Calculated properties

Crystal  Space group  Theory  Result
TmRhIn  P-62m  DFT (r2SCAN)  absorptive part of the interband relative permittivity at 0.5 eV 100; absorptive part of the interband relative permittivity at 0.75 eV 72; absorptive part of the interband relative permittivity at 1 eV 38; absorptive part of the interband relative permittivity at 1.25 eV 28; absorptive part of the interband relative permittivity at 1.5 eV 18; absorptive part of the interband relative permittivity at 2 eV 12
Sr2CuAu3Ga4  P-4m2  DFT (r2SCAN)  absorptive part of the interband relative permittivity at 3 eV 5.9; absorptive part of the interband relative permittivity at 5 eV 5.8
Au5 Bi1  Cmmm  DFT (r2SCAN)  absorptive part of the interband relative permittivity at 3 eV 9.5; absorptive part of the interband relative permittivity at 5 eV 5.9
Ga6 In1 Zn2  P4/mmm  DFT (r2SCAN)  absorptive part of the interband relative permittivity at 3 eV 5.5; absorptive part of the interband relative permittivity at 5 eV 1.4